Calculated properties

HSE run on α-aluminium oxide (R-3c), (Hf_Al–Va_O) defect complex, charge 0, spin 1/2, about C1 symmetry, nucleus: O with 4 Al at 1.84 to 1.98 Å, 3.15 Å from the atom with the most spin finished: ¹⁷O principal hyperfine coupling constant (smallest in magnitude) = -20.1 MHz, principal component of A(¹⁷O) with the second-largest magnitude = -20.3 MHz, principal component of A(¹⁷O) with the largest absolute value = -30.4 MHz, core contribution to the ¹⁷O Fermi contact term = 2.27 MHz